Calculated properties

Ca$_{7}$Ag$_{2}$Au$_{2}$ (Imm2) by r2SCAN => orbital-resolved DOS at E$_{F}$ for Ca 3d (eV⁻¹ per Ca atom) 0.54, orbital-resolved DOS at E$_{F}$ for Ag 4d (eV⁻¹ per Ag atom) 0.026, orbital-resolved DOS at E$_{F}$ for Au 5d (eV⁻¹ per Au atom) 0.033
CaZn$_{2}$BiSb (P3m1) by r2SCAN+rVV10 => formation enthalpy -0.45 eV per atom
BiNiO$_{3}$ (R-3) by r2SCAN+U => average QTAIM charge of Bi 2.11 e, average QTAIM charge of Ni 1.36 e, average QTAIM charge of O -1.15 e
CsNa$_{4}$Cu$_{3}$F$_{12}$ (Im-3) by r2SCAN => local magnetic moment on Cu 0.51 Bohr magnetons, local magnetic moment on F 0.04 Bohr magnetons
BiAuS$_{2}$ (P1) by r2SCAN+rVV10 => electron effective mass m$_{e}$* at 6° from a 0.18 m_e, m$_{e}$* at 15° from [01−1] 0.56 m_e, m$_{e}$* at 11° from [1−1−1] 1.5 m_e
Na2Mn(PO4)F (P21/c) by r2SCAN+U shifted to the HSE06 gap => refractive index in the long-wavelength limit 1.57, high-frequency dielectric constant ε$_{∞}$ 2.46, n(589 nm) 1.58, birefringence Δn at long wavelengths 0.001, birefringence Δn at 589 nm 0.001, Abbe value 67
Rb$_{2}$KNaCl$_{4}$ (Imma) by r2SCAN+rVV10 => EFG tensor eigenvalue V$_{zz}$ for K -1.18 ×10²¹ V/m², EFG asymmetry (K) 0.50, magnitude of C$_{Q}$(K) 1.71 MHz, highest pure quadrupole resonance frequency of potassium 0.892 MHz, EFG tensor eigenvalue V$_{zz}$ for Na 0.23 ×10²¹ V/m², EFG asymmetry (Na) 0.86
FeRuRh$_{2}$ (P4/mmm) by r2SCAN => unscreened Drude plasma energy 5.14 eV, lowest bare plasma energy over all polarisations 2.86 eV, lowest plasmon energy 9.17 eV, Q$_{LSP}$ (−ε′/ε″) at 633 nm 0.58, solar absorptivity of the opaque material 24 %, T$_{vis}$ of a 10 nm film 8 %
Na$_{4}$ZnFeO$_{6}$ (C2) by HSE06 => maximum magnitude of the atomic-sphere moment μ(Fe) 2.75 Bohr magnetons, maximum magnitude of the atomic-sphere moment μ(O) 0.31 Bohr magnetons, maximum magnitude of the atomic-sphere moment μ(Zn) 0.11 Bohr magnetons
FeTi(PO4)2 (P21/m) by r2SCAN+U => Pugh ratio (K/G) 1.23, longitudinal wave speed c$_{L}$ 5.83 km s⁻¹, sound velocity v$_{T}$ (shear mode) 3.64 km s⁻¹, average sound velocity 4.01 km s⁻¹, Debye temperature T$_{D}$ 523 K, minimum lattice thermal conductivity κ$_{min}$ 1.4 W m-1 K-1
Pd$_{2}$Cu$_{2}$Au$_{3}$ (C2/m) by r2SCAN => real part of the dielectric function at 633 nm -8.0, imaginary dielectric function ε$_{2}$(633 nm) 15
Ca$_{4}$Ni$_{2}$RhC$_{5}$ (C2/m) by r2SCAN => volume-specific absorption cross-section σ$_{abs}$/V of a small sphere in H₂O (400–700 nm) 17 μm²/μm³, volume-specific absorption cross-section σ$_{abs}$/V of a small sphere in H₂O (700–1350 nm) 4.6 μm²/μm³
BaYCuTe$_{3}$ (P2$_{1}$/m) by r2SCAN with spin–orbit coupling => valence-band spin-splitting energy 0.00 meV, spin-splitting parameter α of the valence band 0.00 eV Å, CB spin splitting 0.00 meV, CB spin-splitting coefficient α 0.00 eV Å
BaCa$_{2}$LaRu (P4/mmm) by r2SCAN => magnetisation μ$_{0M}$ 0.067 T, spin polarization of the density of states at the Fermi level -27 %
CsTlTcF6 (P42nm) by r2SCAN => local magnetic moment on Tc 1.73 Bohr magnetons
Bi$_{2}$MnPd$_{3}$O$_{8}$ (P-1) by r2SCAN+U => EFG tensor eigenvalue V$_{zz}$ for Bi -31.3 ×10²¹ V/m², EFG asymmetry (Bi) 0.63, magnitude of C$_{Q}$(Bi) 319 MHz, highest pure quadrupole resonance frequency of bismuth 51.5 MHz, EFG tensor eigenvalue V$_{zz}$ for Mn -2.09 ×10²¹ V/m², EFG asymmetry (Mn) 0.33
ZnSnAs$_{2}$ (P-4m2) by r2SCAN+rVV10 => n-type DOS effective mass 0.028 m_e, CB effective density of states at 300 K 1.2e+17 cm^-3, gap to the next-higher conduction band 1.23 eV, hole eff. mass 0.30 m_e, density of states effective mass of holes 0.70 m_e, effective DOS N$_{v}$ (T = 300 K) 1.5e+19 cm^-3 [measured: ZnSnAs2 (I-42d): hole mass 0.35 m_e]
rock-salt ScAs (Fm-3m) by r2SCAN => 3d-projected electron count per Sc site in the occupied bands 1.8, 4s-projected electron count per As site in the occupied bands 1.6, occupied As 4s band center relative to the Fermi level -10.70 eV, 4p-projected electron count per As site in the occupied bands 4.1, occupied As 4p band center relative to the Fermi level -2.63 eV
Mg$_{3}$Ga$_{2}$S$_{6}$ (R3) by r2SCAN => n-type DOS effective mass 0.38 m_e, CB effective density of states at 300 K 5.9e+18 cm^-3, gap to the next-higher conduction band 1.18 eV, hole eff. mass 2.2 m_e, density of states effective mass of holes 5.5 m_e, effective DOS N$_{v}$ (T = 300 K) 3.2e+20 cm^-3
Y6Mg23Zn (Fm-3m) by r2SCAN => mean atomic volume 24.4 Å³/atom
Cm$_{2}$SCl$_{4}$ (C2/c) by r2SCAN => total magnetization 0.00 μB per formula unit
CaGeIrO6 (P-31c) by r2SCAN => CBM effective mass 2.00 m_e
La$_{6}$Mg$_{2}$CO (Fm-3m) by r2SCAN => volume-specific absorption cross-section σ$_{abs}$/V of a small sphere in H₂O (400–700 nm) 26 μm²/μm³, volume-specific absorption cross-section σ$_{abs}$/V of a small sphere in H₂O (700–1350 nm) 7.0 μm²/μm³
ZrGeTe$_{4}$ (Cmc2$_{1}$) by r2SCAN+rVV10 => dE_g/dP -83.6 meV/GPa, calculated volume deformation potential of the band gap a$_{V}$ 2.14 eV, calculated a$_{V}$ (lowest direct gap) 2.66 eV, K 25.6 GPa
Y$_{2}$NiGe$_{6}$ (Amm2) by r2SCAN => real part of the dielectric function at 633 nm -0.72, imaginary dielectric function ε$_{2}$(633 nm) 23
WCrIr6 (P4/mmm) by r2SCAN => Fermi-level DOS including spin-orbit effects 0.57 per eV per atom, cohesive energy E$_{c}$ including the spin-orbit interaction 6.48 eV per atom
Au$_{3}$Ga$_{2}$Bi (Pmmn) by r2SCAN => mean atomic volume 20.7 Å³/atom
LuScO$_{2}$I$_{2}$ (C2/m) by r2SCAN+rVV10 => mean atomic volume 23.4 Å³/atom
TiP$_{2}$ (Pnma) by r2SCAN => ε$_{2}$^inter(3 eV) 25, ε$_{2}$^inter(5 eV) 18
NaBaPdH$_{3}$ (P6$_{3}$/mmc) by r2SCAN shifted to the HSE06 gap => calculated absorption onset energy minus bandgap 0.55 eV, direct optical absorption onset E$_{onset}$ at 10 μm⁻¹ 3.19 eV, absorption coefficient at 589 nm from direct transitions 0.00 per μm, photovoltaic efficiency limit of a 0.5 μm film from direct optical transitions 4.6 %
Mg5Ag2Ga2 (C2/m) by r2SCAN => orbital-resolved DOS at E$_{F}$ for Ag 4d (eV⁻¹ per Ag atom) 0.034, orbital-resolved DOS at E$_{F}$ for Ga 4s (eV⁻¹ per Ga atom) 0.094, orbital-resolved DOS at E$_{F}$ for Ga 4p (eV⁻¹ per Ga atom) 0.30
RbLiPbF$_{6}$ (P-31c) by r2SCAN => 4p-projected electron count per Rb site in the occupied bands 6.0, band center ε_4p − E$_{VBM}$ of occupied Rb states -5.88 eV, 6s-projected electron count per Pb site in the occupied bands 0.8, band center ε_6s − E$_{VBM}$ of occupied Pb states -5.31 eV, 6p-projected electron count per Pb site in the occupied bands 0.7, band center ε_6p − E$_{VBM}$ of occupied Pb states -2.22 eV